| Crystal | System | Functional | Remark | Surface reaction barrier from the adsorbed reactant, E$_{act}$ [eV] | ΔE$_{TS}$ with reactants at infinite separation as reference [eV] | E$_{a}$,rev (from adsorbed products) [eV] | Overall reaction barrier, maximum energy rise from any state to a subsequent state, including product desorption [eV] |
|---|---|---|---|---|---|---|---|
| hydroxylated α-cristobalite SiO$_{2}$(101) with 4.9 single silanols per nm² | reaction O-HfCl3* + H2S → O-HfCl2(SH)* + HCl (co-reactant's ligand exchange; following O-H* + HfCl4 → O-HfCl3* + HCl; the grafted Hf is bonded to one O and one OH of the surface), surface cell area 1.63 nm² | HSE06-D3(BJ)//r²SCAN+rVV10 | r2SCAN+rVV10 missed its lab check on barriers; a higher saddle may lie on the way; a lower path may exist; the saddle covers only part of the step; the saddle may be that of another motion | 0.96 | 0.43 | 0.05 | 1.12 |